Calculated properties

According to r2SCAN+rVV10, Sr2Bi4Sb [Fmmm] has an absorptive part of the interband relative permittivity at 0.5 eV of 130, an absorptive part of the interband relative permittivity at 0.75 eV of 52, an absorptive part of the interband relative permittivity at 1 eV of 34, an absorptive part of the interband relative permittivity at 1.25 eV of 24, an absorptive part of the interband relative permittivity at 1.5 eV of 16 and an absorptive part of the interband relative permittivity at 2 eV of 7.1.

According to r2SCAN meta-GGA, YPd4In [F-43m] has an absorptive part of the interband relative permittivity at 3 eV of 9.9 and an absorptive part of the interband relative permittivity at 5 eV of 7.6.

According to r2SCAN meta-GGA, niobium monocarbide (NbC) [No. 194] has an absorptive part of the interband relative permittivity at 0.5 eV of 53, an absorptive part of the interband relative permittivity at 0.75 eV of 43, an absorptive part of the interband relative permittivity at 1 eV of 48, an absorptive part of the interband relative permittivity at 1.25 eV of 49, an absorptive part of the interband relative permittivity at 1.5 eV of 33 and an absorptive part of the interband relative permittivity at 2 eV of 15.

At the r2SCAN meta-GGA level, LaHfPt [No. 129] shows an absorptive part of the interband relative permittivity at 3 eV of 11 and an absorptive part of the interband relative permittivity at 5 eV of 12.

At the r2SCAN meta-GGA level, CeNi2Sn2 [No. 139] shows an absorptive part of the interband relative permittivity at 3 eV of 11 and an absorptive part of the interband relative permittivity at 5 eV of 11.

At the r2SCAN meta-GGA level, YMg6Zn6 [Immm] shows an absorptive part of the interband relative permittivity at 3 eV of 11 and an absorptive part of the interband relative permittivity at 5 eV of 2.7.

At the r2SCAN meta-GGA level, CaAu3Ge [No. 129] shows an absorptive part of the interband relative permittivity at 0.5 eV of 41, an absorptive part of the interband relative permittivity at 0.75 eV of 41, an absorptive part of the interband relative permittivity at 1 eV of 41, an absorptive part of the interband relative permittivity at 1.25 eV of 28, an absorptive part of the interband relative permittivity at 1.5 eV of 22 and an absorptive part of the interband relative permittivity at 2 eV of 15.

According to r2SCAN meta-GGA, YGeSe [P4/nmm] has an absorptive part of the interband relative permittivity at 3 eV of 5.3 and an absorptive part of the interband relative permittivity at 5 eV of 6.9.